Simulation summary

compound, symmetry, method, result
LaV3O9, P21/m, r2SCAN+D4, largest acousto-optic figure of merit for longitudinal sound 15.16 10⁻¹⁵ s³/kg; largest Brillouin figure n⁷p²/ρv 488.8 10⁻⁹ m² s/kg; change of the mean refractive index with pressure 13.61 10⁻³ per GPa
M'-yttrium tantalate, -, r2SCAN+rVV10, largest acousto-optic figure of merit for longitudinal sound 1.03 10⁻¹⁵ s³/kg; largest Brillouin figure n⁷p²/ρv 76.0 10⁻⁹ m² s/kg; change of the mean refractive index with pressure 1.93 10⁻³ per GPa; largest stress-optic coefficient 4.33 per TPa
wurtzite zinc telluride, #186, r2SCAN+rVV10, largest acousto-optic figure of merit for longitudinal sound 8.13 10⁻¹⁵ s³/kg; largest Brillouin figure n⁷p²/ρv 56.1 10⁻⁹ m² s/kg; change of the mean refractive index with pressure -2.31 10⁻³ per GPa; largest stress-optic coefficient 24.3 per TPa
CdZnGe2P4, I-4, r2SCAN+rVV10, largest acousto-optic figure of merit for longitudinal sound 44.21 10⁻¹⁵ s³/kg; largest Brillouin figure n⁷p²/ρv 186.2 10⁻⁹ m² s/kg; change of the mean refractive index with pressure -11.57 10⁻³ per GPa; largest stress-optic coefficient 32.2 per TPa
t-zirconium oxide, -, r2SCAN+rVV10, largest acousto-optic figure of merit for longitudinal sound 1.40 10⁻¹⁵ s³/kg; largest Brillouin figure n⁷p²/ρv 111.6 10⁻⁹ m² s/kg; change of the mean refractive index with pressure 1.19 10⁻³ per GPa; largest stress-optic coefficient 4.88 per TPa
cubic La3In5O12, #230, r2SCAN+rVV10, largest acousto-optic figure of merit for longitudinal sound 0.61 10⁻¹⁵ s³/kg; largest Brillouin figure n⁷p²/ρv 4.4 10⁻⁹ m² s/kg; change of the mean refractive index with pressure -0.64 10⁻³ per GPa; largest stress-optic coefficient 4.95 per TPa
triclinic Sr14Nb6O29, #1, r2SCAN+rVV10, largest acousto-optic figure of merit for longitudinal sound 4.48 10⁻¹⁵ s³/kg; largest Brillouin figure n⁷p²/ρv 166.1 10⁻⁹ m² s/kg; change of the mean refractive index with pressure 8.13 10⁻³ per GPa
rhombohedral GaAsF6, #148, r2SCAN+rVV10, largest acousto-optic figure of merit for longitudinal sound 24.22 10⁻¹⁵ s³/kg; largest Brillouin figure n⁷p²/ρv 235.9 10⁻⁹ m² s/kg; change of the mean refractive index with pressure 21.25 10⁻³ per GPa; largest stress-optic coefficient 24.8 per TPa
monoclinic zinc azide (Zn(N3)2), #5, r2SCAN+rVV10, largest acousto-optic figure of merit for longitudinal sound 27.79 10⁻¹⁵ s³/kg; largest Brillouin figure n⁷p²/ρv 754 10⁻⁹ m² s/kg; change of the mean refractive index with pressure 27.84 10⁻³ per GPa
Ra10(PO4)6S, P-3, r2SCAN, largest acousto-optic figure of merit for longitudinal sound 2.52 10⁻¹⁵ s³/kg; largest Brillouin figure n⁷p²/ρv 55.8 10⁻⁹ m² s/kg; change of the mean refractive index with pressure 6.42 10⁻³ per GPa; largest stress-optic coefficient 2.93 per TPa
cubic ordered Mg0.125Zn0.875Te, #216, r2SCAN+rVV10, largest acousto-optic figure of merit for longitudinal sound 9.50 10⁻¹⁵ s³/kg; largest Brillouin figure n⁷p²/ρv 25.0 10⁻⁹ m² s/kg; change of the mean refractive index with pressure -3.10 10⁻³ per GPa; largest stress-optic coefficient 31.69 per TPa
CsTbO2, P63/mmc, r2SCAN+rVV10, largest acousto-optic figure of merit for longitudinal sound 1.58 10⁻¹⁵ s³/kg; largest Brillouin figure n⁷p²/ρv 66.0 10⁻⁹ m² s/kg; change of the mean refractive index with pressure 3.87 10⁻³ per GPa; largest stress-optic coefficient 3.47 per TPa
wittichenite-type Cu3SbS3, -, r2SCAN+rVV10, largest acousto-optic figure of merit for longitudinal sound 241.96 10⁻¹⁵ s³/kg; largest Brillouin figure n⁷p²/ρv 8059.3 10⁻⁹ m² s/kg; change of the mean refractive index with pressure 49.55 10⁻³ per GPa; largest stress-optic coefficient 54 per TPa
orthorhombic calcium metagermanate perovskite, -, r2SCAN+rVV10, largest acousto-optic figure of merit for longitudinal sound 1.87 10⁻¹⁵ s³/kg; largest Brillouin figure n⁷p²/ρv 75.0 10⁻⁹ m² s/kg; change of the mean refractive index with pressure -3.77 10⁻³ per GPa; largest stress-optic coefficient 2.86 per TPa
orthorhombic lanthanum gallate, #62, r2SCAN+rVV10, largest acousto-optic figure of merit for longitudinal sound 0.59 10⁻¹⁵ s³/kg; largest Brillouin figure n⁷p²/ρv 14.5 10⁻⁹ m² s/kg; change of the mean refractive index with pressure -0.41 10⁻³ per GPa; largest stress-optic coefficient 4.69 per TPa
wurtzite CdS, P63mc, r2SCAN, largest acousto-optic figure of merit for longitudinal sound 6.24 10⁻¹⁵ s³/kg; largest Brillouin figure n⁷p²/ρv 20.7 10⁻⁹ m² s/kg; change of the mean refractive index with pressure -2.29 10⁻³ per GPa; largest stress-optic coefficient 27.09 per TPa
Ag3PS4, Pmn21, r2SCAN+rVV10, largest acousto-optic figure of merit for longitudinal sound 38.60 10⁻¹⁵ s³/kg; largest Brillouin figure n⁷p²/ρv 1420 10⁻⁹ m² s/kg; change of the mean refractive index with pressure 20.72 10⁻³ per GPa; largest stress-optic coefficient 47.62 per TPa
rhombohedral potassium metaborate (KBO2), #167, r2SCAN+rVV10, largest acousto-optic figure of merit for longitudinal sound 3.84 10⁻¹⁵ s³/kg; largest Brillouin figure n⁷p²/ρv 116 10⁻⁹ m² s/kg; change of the mean refractive index with pressure 9.56 10⁻³ per GPa; largest stress-optic coefficient 6.37 per TPa
rhombohedral BiZnO3, #146, r2SCAN+rVV10, largest acousto-optic figure of merit for longitudinal sound 5.84 10⁻¹⁵ s³/kg; largest Brillouin figure n⁷p²/ρv 241 10⁻⁹ m² s/kg; change of the mean refractive index with pressure -4.81 10⁻³ per GPa; largest stress-optic coefficient 20.84 per TPa
thoreaulite (SnTa2O6), -, r2SCAN+rVV10, largest acousto-optic figure of merit for longitudinal sound 6.20 10⁻¹⁵ s³/kg; largest Brillouin figure n⁷p²/ρv 418.3 10⁻⁹ m² s/kg; change of the mean refractive index with pressure 5.92 10⁻³ per GPa; largest stress-optic coefficient 9.90 per TPa
perovskite zinc metagermanate, #62, r2SCAN+rVV10, largest acousto-optic figure of merit for longitudinal sound 2.15 10⁻¹⁵ s³/kg; largest Brillouin figure n⁷p²/ρv 105 10⁻⁹ m² s/kg; change of the mean refractive index with pressure -3.74 10⁻³ per GPa; largest stress-optic coefficient 2.33 per TPa
scheelite-type thorium germanate, -, r2SCAN+rVV10, largest acousto-optic figure of merit for longitudinal sound 0.69 10⁻¹⁵ s³/kg; largest Brillouin figure n⁷p²/ρv 7.5 10⁻⁹ m² s/kg; change of the mean refractive index with pressure -0.11 10⁻³ per GPa; largest stress-optic coefficient 6.62 per TPa
Bi3VO7, P-1, r2SCAN+rVV10, largest acousto-optic figure of merit for longitudinal sound 78.40 10⁻¹⁵ s³/kg; largest Brillouin figure n⁷p²/ρv 965.8 10⁻⁹ m² s/kg; change of the mean refractive index with pressure 26.99 10⁻³ per GPa; largest stress-optic coefficient 21.45 per TPa
tetragonal CuMg2AlSe4, #121, r2SCAN+rVV10, largest acousto-optic figure of merit for longitudinal sound 1.60 10⁻¹⁵ s³/kg; largest Brillouin figure n⁷p²/ρv 76.9 10⁻⁹ m² s/kg; change of the mean refractive index with pressure 1.19 10⁻³ per GPa; largest stress-optic coefficient 19.98 per TPa
triclinic Mg4ZrN4, #2, r2SCAN+rVV10, largest acousto-optic figure of merit for longitudinal sound 1.39 10⁻¹⁵ s³/kg; largest Brillouin figure n⁷p²/ρv 146 10⁻⁹ m² s/kg; change of the mean refractive index with pressure 0.51 10⁻³ per GPa; largest stress-optic coefficient 8.73 per TPa
BaO3, Aea2, r2SCAN+rVV10, largest acousto-optic figure of merit for longitudinal sound 5.94 10⁻¹⁵ s³/kg; largest Brillouin figure n⁷p²/ρv 172.9 10⁻⁹ m² s/kg; change of the mean refractive index with pressure 8.67 10⁻³ per GPa; largest stress-optic coefficient 8.16 per TPa
CuSi2P3, Cc, r2SCAN+rVV10, largest acousto-optic figure of merit for longitudinal sound 27.86 10⁻¹⁵ s³/kg; largest Brillouin figure n⁷p²/ρv 305.5 10⁻⁹ m² s/kg; change of the mean refractive index with pressure -4.52 10⁻³ per GPa; largest stress-optic coefficient 35.2 per TPa
trigonal LiBiSnTe3, #156, r2SCAN+rVV10, largest acousto-optic figure of merit for longitudinal sound 1460.8 10⁻¹⁵ s³/kg; largest Brillouin figure n⁷p²/ρv 53627.8 10⁻⁹ m² s/kg; change of the mean refractive index with pressure 137.83 10⁻³ per GPa; largest stress-optic coefficient 127.92 per TPa
monoclinic SrBiO3, #14, r2SCAN+rVV10, largest acousto-optic figure of merit for longitudinal sound 13.41 10⁻¹⁵ s³/kg; largest Brillouin figure n⁷p²/ρv 258.5 10⁻⁹ m² s/kg; change of the mean refractive index with pressure -3.54 10⁻³ per GPa; largest stress-optic coefficient 30.1 per TPa
orthorhombic NaNd(CO3)2, #26, r2SCAN+rVV10, largest acousto-optic figure of merit for longitudinal sound 1.07 10⁻¹⁵ s³/kg; largest Brillouin figure n⁷p²/ρv 57.0 10⁻⁹ m² s/kg; change of the mean refractive index with pressure 3.41 10⁻³ per GPa; largest stress-optic coefficient 5.40 per TPa